MoCl5 adsorbed on bare platinum(111) (in-plane cell area 1.07 nm²) was studied in r2SCAN+rVV10 (remark: includes a change of the surface's moments; its electronic state is in doubt), where its closest Mo···Pt contact, Mo of the molecule to Pt of the surface equals 2.50 Å, its closest Cl···Pt contact, Cl of the molecule to Pt of the surface equals 2.38 Å, its percentage elongation of the most stretched Mo-Cl bond of the adsorbate equals 17 % and its net Bader charge on the adsorbed molecule equals -0.37 e.